DFT results

According to HSE06, the (100) face of Ba5Sr4 intermetallic in #139 (14.3 Å film) (remark: doubtful: it includes the strain energy of another functional's geometry) has a surface energy of 0.3 J/m^2.

According to PBEsol, TiPtAu in I4mm has a lowest optical phonon frequency at Γ (imaginary shown as negative) of 113.0 cm-1.

At the r2SCAN-L level, a P_C center in V4SnC2Se in #187 (1 in 8) shows a density of states within about 0.4 eV of the Fermi energy of 0.742 states/eV per atom.

According to r2SCAN+D3(BJ), BiGaSnTe in R3m has a cell length a of 4.296 Å and a cell parameter along the c axis of 25.55 Å.

According to PBEsol, a V_Se^× center (next to 3 Li, 2 Mn and 1 Sc) in Li2ScMnSe4 (lithium scandium manganese selenide) in #10 (32-atom cell, from the pure elements) has a formation enthalpy of 1.7 eV.

At the PBEsol level, WMoIrAg intermetallic in #25 shows a density of states within about 0.2 eV of the Fermi energy of 0.763 states/eV per atom, a shear modulus (VRH average) of 112.4 GPa, a modulus of elasticity (Hill average) of 294.3 GPa, a ν_VRH of 0.309, a speed of sound (longitudinal, polycrystalline) of 5.076 km/s and a S-wave velocity of the polycrystalline material of 2.667 km/s.

According to r2SCAN, Nb substituting for Pt in L12 Pt3Ag in Pm-3m (1 in 24) has a cell length a of 3.974 Å, a mean dopant-site bond length (CN = 12) of 2.782 Å and a relative change in volume per atom of 0.485 %.

At the SevenNet-0 (machine-learned potential) level, the (010) surface of Ni2GaGe2 in Pmmn (8.2 Å film) shows a surface energy of 0.6 J/m^2.